Calculated properties

Compound & Space group & Functional & Remark & ΔH$_{f}$ [eV per atom] & observed \\
\hline
LaHfCoAu & Amm2, no. 38 & PW91 & - & -0.27 & - \\
RhCuAl$_{2}$ & P4/mmm, no. 123 & r²SCAN & - & -0.69 & - \\
InAlAsP & Pmm2, no. 25 & MACE-MPA-0 (machine-learned potential) & - & -0.38 & - \\
β-LiPb & Pm-3m & PBE & - & -0.28 & formation enthalpy -61.2 kJ/mol (β-brass type, 298 K) \\
TlGaTe$_{2}$ (thallium gallium ditelluride) & R$\bar{3}$m, no. 166 & PBEsol & - & -0.20 & - \\
Li2Cl3 & R-3c & PET-OMAD-S (machine-learned potential) & - & -1.28 & - \\
TaVS5 & Cmmm & PBEsol & - & -0.41 & - \\
Li2SrTa2O7 & I4/mmm & LDA & doubtful: it includes the strain energy of another functional's geometry & -3.15 & - \\
Ti$_{3}$SiSe$_{8}$ & C2/m, no. 12 & LDA & - & -0.84 & - \\
Si3C2Ge & Imm2 & PBE+D3 & - & 0.14 & - \\
HfZrTa$_{2}$Si$_{4}$ & Pm, no. 6 & LDA & - & -0.71 & - \\
AgGaSSe & I2$_{1}$2$_{1}$2$_{1}$, no. 24 & PBEsol & - & -0.46 & - \\
SbVTe4 & P-6m2 & r²SCAN & doubtful: it includes the strain energy of another functional's geometry & -0.07 & - \\
YNbO$_{4}$ (yttrium orthoniobate) & P$\bar{4}$m2, no. 115 & SevenNet-0 (machine-learned potential) & - & -2.90 & - \\
orthorhombic MnNiGe & Pnma & PBE & - & -0.24 & - \\
CaPbTi$_{2}$O$_{6}$ & Amm2, no. 38 & MACE-MPA-0 (machine-learned potential) & - & -2.89 & - \\